- Bi3SbS4Te2 [Pm]: r2SCAN+D3(BJ) arithmetic mean of the Voigt and Reuss shear moduli 18.87 GPa, Young's modulus (Voigt–Reuss–Hill average) 47.31 GPa, highest Γ-point phonon frequency of the simulation cell 253.1 1/cm, Voigt-Reuss-Hill Poisson ratio ν_VRH 0.254
- spinel CdIn2O4 [Fd-3m], [001] axis strained uniaxially by -1%: HSE06 hybrid DFT (remark: without LO-TO splitting) highest optical phonon frequency at Γ 612 1/cm